- Ca$_3$Cu$_2$O$_4$Br$_2$ in I4/mmm, No. 139, free-standing 2D crystal, 2L: HSE06+D3(BJ) computed band gap E$_g$ 0.00 eV
- Ba3Co4Ge4 in I-43m, neutral Co interstitial, 33-atom cell: r²SCAN (remark: doubtful: a missing or small moment may come from starting with too little spin, or none) density of electronic states g(E) within roughly 0.4 eV on either side of the Fermi level 0.751 states/eV per atom